Simulation summary

Formula, Symmetry, System, Functional, Remark, Result
S7SeTaW3, No. 6, "neutral Cu_i, 24 atoms/cell", rev-vdW-DF2, -, electronic density of states near the Fermi level (within about 0.4 eV) 0.140 states/eV per atom
Ge4Si3, Cm, "neutral Li interstitial, 42-atom cell, Ge-rich", HSE06, doubtful: it includes the strain energy of another functional's geometry, energy of formation 0.6 eV
MnNi5, -, "(10-10) film, about 7 Å thick ({11-20} on the underlying hexagonal axes)", vdW-DF-cx, -, electronic density of states near the Fermi level (within about 0.2 eV) 1.643 states/eV per atom; spin polarization P close to the Fermi level -49.57 %; largest single-site spin moment (m_max) 3.107 μ_B
intermetallic Ni2InSn, No. 25, "neutral v_Sn (site 1 of 3), 24-atom simulation cell, with respect to the elemental phases", HSE06, doubtful: it includes the strain energy of another functional's geometry, energy of formation 2.8 eV